Computed values

bare Ru(0001), hydridodimethylaluminium adsorbed, 1.01 nm² cell
functional: r2SCAN+rVV10
shortest distance from the molecule's Al to the surface's Ru: 2.47 Å
shortest distance from the molecule's H to the surface's Ru: 1.71 Å
elongation of the molecule's most stretched Al-H bond on adsorption: 15 %
net Bader charge of the adsorbed molecule: 0.43 e